DFT results

Task: estimate the PET-MAD-S 1.6 (machine-learned potential) result for Sn substituting for Mo in beta-MoB2 (R-3m) (1 in 8).
Answer: substitution energy 5.53 eV

Task: estimate the r2SCAN+rVV10 result for O substituting for N (site 4 of 5) in Hf8CN5 (P1) (1 in 10).
Answer: substitution energy -1.41 eV

Task: estimate the DFT-LDA result for an Al$_{\mathrm{Si}}$ center (site 4 of 5) in ordered Ge$_{0.125}$Si$_{0.875}$ (Pmma) (1 out of 28) (remark: doubtful: it includes the strain energy of another functional's geometry).
Answer: substitution energy 0.82 eV

Task: estimate the HSE06 hybrid DFT result for an In$_{\mathrm{Zn}}$ center (site 1 of 2) in ordered Mg$_{0.2}$Zn$_{0.8}$ (C2/m) (1 out of 24) (remark: doubtful).
Answer: substitution energy 0.07 eV

Q: What does DFT-LDA give for a Bi$_{\mathrm{Si}}$ center in ZrSiO$_{4}$ (I4$_{1}$/amd) (1 out of 8) (remark: doubtful: it includes the strain energy of another functional's geometry)?
A: The substitution energy is 9.32 eV.

Q: What does DFT (PBEsol) give for Mn substituting for Mo (site 2 of 3) in TiNbMo6 (P4/mmm) (1 in 24)?
A: The substitution energy is 0.59 eV.

Q: What does DFT (PBEsol) give for a Sr$_{\mathrm{La}}$ center in LaNi$_{2}$Al$_{3}$ (P6/mmm) (1 out of 9)?
A: The substitution energy is 1.19 eV.

Task: estimate the DFT (PBEsol) result for a Ta$_{\mathrm{Ag}}$ center in chalcopyrite AgAlS$_{2}$ (I$\bar{4}$2d) (1 out of 10).
Answer: substitution energy 3.44 eV

Q: What does DFT (PBEsol) give for a Pd$_{\mathrm{Ca}}$ center in cubic CaF$_{2}$ (1 out of 8)?
A: The substitution energy is 9.49 eV.

Task: estimate the r2SCAN meta-GGA result for a Pb$_{\mathrm{Sn}}$ center in BaIn$_{2}$Ir$_{4}$Sn$_{4}$ (I$\bar{4}$2m) (1 out of 12).
Answer: substitution energy 0.69 eV

Q: What does r2SCAN meta-GGA give for a Ni$_{\mathrm{Pd}}$ center (4-fold site) in La$_{2}$Pd$_{3}$IrSn$_{4}$ (C222) (1 out of 9)?
A: The substitution energy is 0.76 eV.

Q: What does rVV10 give for a S$_{\mathrm{Te}}$ center (site 2 of 5) in ordered W$_{0.25}$Mo$_{0.75}$Se$_{0.75}$Te$_{1.25}$ (P1) (1 out of 10) (remark: doubtful: it relaxed to a cell whose proportions differ from the given one's by over 8%)?
A: The substitution energy is -1.16 eV.

Task: estimate the vdW-DF result for a Cr$_{\mathrm{Mo}}$ center in BaMoF$_{6}$ (R$\bar{3}$) (1 out of 4) (remark: doubtful: it includes the strain energy of another functional's geometry).
Answer: substitution energy -1.18 eV

Task: estimate the r2SCAN+SOC result for a B$_{\mathrm{N}}$ center (site 2 of 2) in β-Ta$_{2}$N (1 out of 9).
Answer: substitution energy 1.27 eV

Q: What does BEEF-vdW give for a Pb$_{\mathrm{Sb}}$ center in A15 V$_{3}$Sb (1 out of 8) (remark: doubtful: it includes the strain energy of another functional's geometry)?
A: The substitution energy is 1.95 eV.

Task: estimate the HSE06 hybrid DFT result for an In$_{\mathrm{Ta}}$ center (3-fold site) in Ta$_{3}$AlC$_{2}$ (P6$_{3}$/mmc) (1 out of 24) (remark: doubtful: it includes the strain energy of another functional's geometry).
Answer: substitution energy 4.39 eV